Calculated properties

Task: estimate the r2SCAN on HSE06 geometries result for antisite Zn on the Ga sublattice paired with antisite Zn on the Ga sublattice in monoclinic IGZO (InGaZnO₄) in P2/m (Ga and Zn ordered in rows, charge -1, spin 1/2, about Cs symmetry, nucleus: Zn with 4 O at 1.94 to 2.00 Å, 2.46 Å from the atom with the most spin) (remark: the isotropic part lacks core polarization).
Answer: a_iso(⁶⁷Zn) -26.7 MHz and Zn-67 anisotropic HFCC A_dip (A∥ = A_iso + 2A_dip) 5.06 MHz